DFT results

We ran optB88-vdW on Sr4GeTeI2 (space group P2/m) and found that its frequency of the lowest Γ-point optical mode (negative values denote imaginary frequencies) is 39.66 cm⁻¹.